DFT results

[HSE06 on r²SCAN+rVV10 geometries] slab model of the cubic ZrO2 (100) surface (Fm-3m, free-standing, 8 cation layers), clean surface, symmetry-constrained (remark: not checked against measurements; keeps its phase only while its symmetry is held; the k-mesh can miss a band edge): ionisation potential averaged over the two faces = 7.68 eV, depth of the conduction band minimum below the vacuum level, averaged over both faces = 3.90 eV, calculated energy gap (counting any surface states) = 3.77 eV
[r²SCAN+rVV10] a free-standing (111) film of 5 cation layers cut from polar orthorhombic (Pca21) HfO2, polar axis c, 1×2 cell, with 3 × (F⁻ added on the positive face and O replaced by F on the negative face) per 90 Å² cell (remark: the same calculation in HSE06 missed its lab check; the k-mesh can miss a band edge): ionization energy from the bulk VBM at the positive polar surface = 7.36 eV, ionisation energy from the bulk band edge (polarisation's negative face) = 6.64 eV
[HSE06 on r²SCAN+rVV10 geometries] unsupported (011) nanosheet comprising 8 cationic layers of orthorhombic Pca21-Hf0.5Zr0.5O2, polarization along the c axis, alternating Hf/Zr layers, OH⁻ added to the positive side and H⁺ to the negative side, 1 of each per 37 Å² surface cell (remark: this method missed its lab check; sensitive to the arrangement of H; the k-mesh can miss a band edge): ionization energy from the bulk VBM at the positive polar surface = 8.23 eV, ionisation energy from the bulk band edge (polarisation's negative face) = 6.80 eV